According to r2SCAN, the Ar_i defect in GaAl7N8 (gallium aluminum nitride) (No. 8) (ordered alloy) (remark: this charge state isn't settled) has a QTAIM charge of the Ar atom with the defect in the -2 charge state of -0.20 e.